Simulation summary

## Cu2ZnGeTe2S2 (space group P1), non-spin-polarized
r2SCAN+rVV10 results
formation energy: -0.35 eV per atom

## lanthanum zinc nickel oxide La2ZnNiO6 (space group P21/c)
r2SCAN+U results
volume: 11.5 Å³ per atom